Calculations on the reaction Mo((CH3)3CN)2(N(CH3)2)2* → Mo((CH3)3CN)2(N(CH3)2)* + N(CH3)2* on Mo(110) precovered with 5.7 CH3 per nm² (1.75 nm² cell) with RPBE//rev-vdW-DF2 (remark: the saddle has no imaginary mode on a rigid slab; getting through the layer probably has a higher barrier) yield a transition-state energy relative to the gas-phase reactant of 4.88 eV.
With optB88-vdW//rev-vdW-DF2, we obtain for CHCCHCO on the Al/Ru-terminated (110) surface of RuAl (remark: the same calculation in rev-vdW-DF2 missed its lab check) an adsorption energy E_ads (negative = bound) of -4.10 eV and a formation energy E_f with respect to gaseous CH₄, H₂O and H₂ of 4.33 eV.